GFN1-xTB (tight binding) gives a neutral Se vacancy (site 6 of 7) in W4SSe7 (P3m1) (36-atom cell) a calculated gap between filled and empty levels of 0.551 eV.
r2SCAN meta-GGA predicts that Hf incorporated on the W sublattice in WMo2C3 (#187) (substitution level 1/4) has a density of states within about 0.4 eV of the Fermi level of 0.277 states/eV per atom.
WC gives Sc incorporated on the Hf sublattice in HfZr (#166) (doped with 25% scandium) a density of states within about 0.4 eV of the Fermi level of 1.514 states/eV per atom.
WC gives N incorporated on the O sublattice in bismuth oxysulfide (#139) (substitution level 1/10) (remark: doubtful) a net spin moment of the cell of 1 μB.